Computed values

Compound & Symmetry & Method & Mixing enthalpy with respect to R$\bar{3}$m Cs$_{4}$SSe and R$\bar{3}$m K$_{4}$SSe [meV/atom] \\
\hline
Cs$_{2}$K$_{2}$SSe & R3m & PET-OMAD-S (machine-learned potential) & 31.65 \\